First-principles data

We ran r2SCAN+rVV10 on a bilayer of α-In2Se3-type Al2Te3 (fourfold side down) on α-In2Se3-type Al2Te3 (fourfold side up) with its upper layer shifted 1/6 of the cell's long diagonal from AcBbA AbBcA stacking (sites lettered from the bottom, anions in capitals, AcBbA BcCaB is at 1/3) (remark: not checked against measurements) and found that its energy difference from the AcBbA BcCaB-stacked bilayer is 46.38 meV per unit cell, its van der Waals gap (distance between facing atomic planes) is 3.935 Å and its Δφ (electrostatic potential in vacuum, above minus below) is -3.5 mV. We ran r2SCAN+rVV10 on a bilayer of α-In2Se3-type In2S3 (fourfold side down) on α-In2Se3-type In2S3 (fourfold side up) with its upper layer shifted 5/12 of the cell's long diagonal from AcBbA AbBcA stacking (at +2% biaxial strain, sites lettered from the bottom, anions in capitals, AcBbA BcCaB is at 1/3) (remark: not checked against measurements; a layer's own planes slip at some shifts, so it may keep its form only by symmetry) and found that its energy difference from the AcBbA BcCaB-stacked bilayer is 11.89 meV per unit cell, its van der Waals gap (distance between facing atomic planes) is 3.045 Å and its Δφ (electrostatic potential in vacuum, above minus below) is 27.7 mV.